First-principles data

clean Ru(0001) surface, B atom (in B2H5; bonded to 3 H and B, and to 3 Ru of the surface) of reacted B2H6 (split into B2H5 (on Ru) and H (on Ru)), coverage 0.99 per nm²
functional: r2SCAN ΔSCF on r2SCAN+rVV10 geometries
remark: not checked against measurements; other products may be lower
B 1s binding energy shift with respect to B bound to 4 H and another B in gaseous B2H6 (adsorbate-free surface's work function added): -2.64 eV
initial-state component of the B 1s binding-energy shift with respect to B bonded to 4 H and another B in the free B2H6 molecule (vacuum-referenced by adding the adsorbate-free surface's work function): 1.15 eV
B 1s final-state shift vs. B bonded to 4 H and one B in gas-phase B2H6 after addition of the adsorbate-free substrate's work function: -3.79 eV

bare (100)-oriented silicon surface with asymmetric dimers in a primitive (2×2) pattern, B atom (bonded to 3 Cl, and to Si of the surface) of intact adsorbed BCl3, coverage 0.85 per nm²
functional: PBEsol ΔSCF on r2SCAN+rVV10 geometries
remark: not checked against measurements; at best metastable, as a reacted form is lower
B 1s XPS peak shift in binding energy, referenced to B with 3 bonded Cl neighbours in BCl3 vapour: -4.27 eV

cubic boron nitride (BN) (space group F-43m), boron-site carbon, charge +1, atom: B with 4 N at 1.55 to 1.60 Å, 2.6 Å from the defect
functional: HSE06 ΔSCF on r2SCAN geometries
remark: such values missed their lab check, which had only other elements
B 1s core-electron binding energy shift (ΔCEBE) relative to the pristine lattice: 0.82 eV

4H-carborundum (space group P6_3mc), defect pair of the silicon vacancy and carbon-site boron, 4H polytype, charge -3, on the Si site with 4 C at 1.88 to 1.89 Å and the C site with 4 Si at 1.88 to 1.90 Å, atom: B with 3 Si at 1.93 to 1.95 Å, part of the defect
functional: PBEsol ΔSCF on r2SCAN geometries
remark: such values missed their lab check, which had only other elements; less sure, as charge may have moved towards the hole
B 1s core-level binding energy shift relative to substitutional B on the Si site in charge state -1: -2.86 eV

bare Ir(111), B atom (bonded to 3 H, and to 3 Ir of the surface) of intact adsorbed BH3, coverage 0.98 per nm²
functional: r2SCAN ΔSCF on r2SCAN+rVV10 geometries
remark: not checked against measurements; at best metastable, as a reacted form is lower
work-function-corrected B 1s binding energy shift vs. B with 3 bonded H neighbours in BH3 vapour (Φ of the adsorbate-free surface added): -3.19 eV
initial-state component of the B 1s XPS chemical shift with respect to B coordinated by 3 H in gaseous BH3, after addition of the adsorbate-free substrate's work function: 2.10 eV
final-state (FS) term of the B 1s CLS (ref. B bound to 3 H in BH3 gas, adsorbate-free surface WF added): -5.29 eV

aluminium nitride (AlN), defect pair of nitrogen-site carbon and aluminum-site boron, charge -1, atom: B with 1 C at 1.63 Å and 3 N at 1.69 to 1.74 Å, part of the defect
functional: PBEsol ΔSCF on r2SCAN geometries
remark: such values missed their lab check, which had only other elements
B 1s core-level binding energy shift relative to substitutional B on the Al site in charge state 0: -1.39 eV

sinoite (disilicon dinitride oxide), defect pair of an oxygen-on-nitrogen antisite and silicon-site boron, charge 0, atom: B with 1 O at 1.38 Å and 2 N at 1.47 to 1.50 Å, part of the defect
functional: PBEsol ΔSCF on r2SCAN geometries
remark: such values missed their lab check, which had only other elements
B 1s core-level binding energy shift relative to substitutional B on the Si site in charge state -1: 1.03 eV

beta-Si3N4 (space group P63/m), B on Si's site next to a vacancy of N, charge 0, on the N site with 3 Si at 1.73 Å, atom: B with 3 N at 1.47 to 1.50 Å, part of the defect
functional: PBEsol ΔSCF on r2SCAN geometries
remark: such values missed their lab check, which had only other elements
B 1s core-level binding energy shift relative to substitutional B on the Si site in charge state -1: 0.42 eV

MgO (space group Fm-3m), B on Mg's site next to interstitial H, charge 0, atom: B with 1 H at 1.14 Å, 3 O at 1.56 Å and 3 Mg at 2.51 Å, part of the defect
functional: PBEsol ΔSCF on r2SCAN geometries
remark: such values missed their lab check, which had only other elements
B 1s core-level binding energy shift relative to substitutional B on the Mg site in charge state +1: -2.80 eV

diamond-cubic Ge (space group Fd-3m), B on Ge's site next to interstitial O, at the measured lattice, charge -1, atom: B with 1 O at 1.37 Å and 3 Ge at 2.15 to 2.17 Å, part of the defect
functional: r2SCAN ΔSCF
remark: such values missed their lab check, which had only other elements; one k-point can split like atoms by about 0.3 eV
B 1s core-level binding energy shift relative to substitutional B on the Ge site in charge state -1: 0.61 eV
B 1s BE shift due to initial-state effects, relative to the B-on-Ge defect at q = -1: 0.12 eV
core-hole screening contribution to the B 1s binding-energy shift with respect to substitutional B_Ge with charge -1: 0.49 eV

amorphous SiO2 surface at a coverage of 4.1 OH per nm², B atom (in BH2; bonded to 2 H, and to O of the surface) of reacted BH3 (split into BH2 (on O) and H (on Si)), coverage 0.69 per nm²
functional: HSE06 ΔSCF on r2SCAN+rVV10 geometries
remark: not checked against measurements; one small patch, and a learned potential made the glass; the surface is metastable, as it has a lower form; other products may be lower
B 1s XPS peak shift in binding energy, referenced to B with 3 bonded H neighbours in BH3 vapour: -0.38 eV

clean (110) surface of NiAl, B atom (bonded to 3 Cl, and to Ni of the surface) of intact adsorbed BCl3, coverage 1.08 per nm²
functional: RPBE ΔSCF on r2SCAN+rVV10 geometries
remark: not checked against measurements
work-function-corrected B 1s binding energy shift vs. B with 3 bonded Cl neighbours in BCl3 vapour (Φ of the adsorbate-free surface added): -3.86 eV

clean monoclinic HfO2(-111) surface, B atom (in B2H6; bonded to 3 H, and to O of the surface) of reacted B2H6 (rearranged), coverage 0.76 per nm²
functional: r2SCAN ΔSCF on r2SCAN+rVV10 geometries
remark: not checked against measurements; other products may be lower
B 1s XPS chemical shift referenced to the B atom bonded to B and 4 H in the free B2H6 molecule: -1.09 eV
initial-state contribution to the B 1s core-level shift relative to B bonded to 4 H and B in gas-phase B2H6: 0.69 eV
final-state contribution to the B 1s core-level shift relative to B bonded to 4 H and B in gas-phase B2H6: -1.78 eV

hydroxyl-terminated α-Al2O3(0001) at a bridging OH coverage of 15.3 nm⁻², B atom (bonded to 3 F, and to O of the surface) of intact adsorbed BF3, coverage 0.73 per nm²
functional: HSE06 ΔSCF on r2SCAN+rVV10 geometries
remark: not checked against measurements
B 1s XPS peak shift in binding energy, referenced to B with 3 bonded F neighbours in BF3 vapour: -4.21 eV

clean Cu(111) surface, B atom (in BBr2; bonded to 2 Br, and to 3 Cu of the surface) of reacted BBr3 (split into BBr2 (on Cu) and Br (on Cu)), coverage 1.14 per nm²
functional: r2SCAN ΔSCF on r2SCAN+rVV10 geometries
remark: not checked against measurements; other products may be lower
work-function-corrected B 1s binding energy shift vs. B with 3 bonded Br neighbours in BBr3 vapour (Φ of the adsorbate-free surface added): -4.45 eV
initial-state component of the B 1s XPS chemical shift with respect to B coordinated by 3 Br in gaseous BBr3, after addition of the adsorbate-free substrate's work function: -0.94 eV
final-state (FS) term of the B 1s CLS (ref. B bound to 3 Br in BBr3 gas, adsorbate-free surface WF added): -3.51 eV

adsorbate-free (111) surface of CoSi2 with Si/Co/Si as its top three atomic layers, B atom (bonded to 3 Cl, and to Co of the surface) of intact adsorbed BCl3, coverage 0.91 per nm²
functional: PBEsol ΔSCF on r2SCAN+rVV10 geometries
remark: not checked against measurements; at best metastable, as a reacted form is lower
work-function-corrected B 1s binding energy shift vs. B with 3 bonded Cl neighbours in BCl3 vapour (Φ of the adsorbate-free surface added): -2.71 eV

bare amorphous InGaZnO4, B atom (in BCl2; bonded to 2 Cl, and to O of the surface) of reacted BCl3 (split into BCl2 (on O and Zn) and Cl (on Ga)), coverage 0.86 per nm²
functional: r2SCAN ΔSCF on r2SCAN+rVV10 geometries
remark: not checked against measurements; one small patch, and a learned potential made the glass; other products may be lower
B 1s XPS peak shift in binding energy, referenced to B with 3 bonded Cl neighbours in BCl3 vapour: -1.05 eV
initial-state contribution to the B 1s core-level shift relative to B bonded to 3 Cl in gas-phase BCl3: -0.21 eV
B 1s BE shift due to final-state effects, referenced to B with 3 bonded Cl neighbors in BCl3 vapor: -0.84 eV

bare RuAl(110), B atom (bonded to 3 Cl) of intact adsorbed BCl3, coverage 1.00 per nm²
functional: r2SCAN ΔSCF on r2SCAN+rVV10 geometries
remark: not checked against measurements; at best metastable, as a reacted form is lower
work-function-corrected B 1s binding energy shift vs. B with 3 bonded Cl neighbours in BCl3 vapour (Φ of the adsorbate-free surface added): -3.59 eV
initial-state component of the B 1s XPS chemical shift with respect to B coordinated by 3 Cl in gaseous BCl3, after addition of the adsorbate-free substrate's work function: 0.79 eV
final-state (FS) term of the B 1s CLS (ref. B bound to 3 Cl in BCl3 gas, adsorbate-free surface WF added): -4.38 eV